compound & symmetry & functional & result \\
\hline
Rb₂SrCdP₂ & Pmc2₁ & r²SCAN+rVV10 & electron mass (along a) 0.14 m_e; electron mass (along c) 0.25 m_e; electron mass (along b) 0.28 m_e \\
Mg₂Ni₅GaB₂ & P4/mbm & r2SCAN & electrons per atom (filled shells, Ni 3d) 8.9; band centre from the Fermi level (filled shells, Ni 3d) -2.48 eV; electrons per atom (filled shells, Ga 4s) 1.3; band centre from the Fermi level (filled shells, Ga 4s) -7.47 eV; electrons per atom (filled shells, Ga 4p) 2.8; band centre from the Fermi level (filled shells, Ga 4p) -3.88 eV \\